First-principles data

Mg3Ge6Sb8 in P4_332, #212, Ge 3d core-level photoemission, reference: germanium, in space group 227 by r2SCAN meta-GGA => binding energy below the valence band edge 28.98 eV, binding energy shift ΔEB -0.38 eV, initial-state contribution to the core-level shift -0.35 eV, screening contribution to ΔEB -0.03 eV
ordered Ga0.875Al0.125As in F-43m, #216, Ga 2p3/2 core-level photoemission by HSE06 hybrid DFT => binding energy below the valence band edge 1113.66 eV
ordered GaSb0.25As0.75 in P-43m, #215, Sb 3d5/2 core-level photoemission by HSE06 hybrid DFT => binding energy below the valence band edge 524.69 eV
SnBi12O20 in I23, #197, O 1s core-level photoemission, reference: IrO2, in space group 136 by r2SCAN meta-GGA => binding energy below the valence band edge 528.03 eV, binding energy shift ΔEB -1.97 eV, initial-state contribution to the core-level shift -2.80 eV, screening contribution to ΔEB 0.83 eV